Calculated properties

the gas-phase dissociative electron attachment e⁻ + MgHEt → MgEt + H⁻ by PBE0-D3(BJ)//ωB97X-D3(BJ) (remark: not checked against measurements) => thermochemical threshold at 0 K 2.13 eV
ionizing collision of an electron with a free TaOF2 molecule producing TaOF + F⁺ + 2e by ωB97M-V//ωB97X-D3(BJ) (remark: not checked against measurements; spin-contaminated) => thermochemical threshold at 0 K 24.08 eV